## TeO2 in Pbcn, (110) surface
r²SCAN results
surface energy: 0.14 J m-2

## CoGe2 in Fm-3m, (110) surface, no spin
r²SCAN results
surface energy: 1.20 J m-2

## titanium niobium boride (TiNbB4) in P6/mmm, #191, (0001)-oriented surface
GGA-PBEsol results
surface energy: 3.78 J m-2

## Ac-Mg-In compound Ac2MgIn in Fm-3m, #225, (110)-oriented surface
GGA-PBEsol results
surface energy: 0.76 J m-2